Formula  Case  Functional  Remark  Initial-state O 1s binding energy relative to the average for oxygen in the defect-free film [eV]  Initial-state O 1s core-level binding energy shift relative to the same atom in the defect-free structure [eV]
amorphous InGaZnO4 (cooled at 270 K/ps)  O atom (neighbours Zn at 1.91 Å (which has 4 O), Zn at 1.95 Å (3 O), Zn at 2.05 Å (4 O), In at 2.23 Å (5 O); 2.68 Å from the defect) at an O vacancy (charge 0; the missing O was bonded to 2 In, 1 Ga and 1 Zn; nearest metals Ga at 1.6 Å, In at 1.9 Å, Zn at 2.0 Å, In at 2.3 Å and In at 3.6 Å)  r²SCAN  not checked against measurements; a learned potential made the glass; with the core hole its sign may differ  0.60  0.34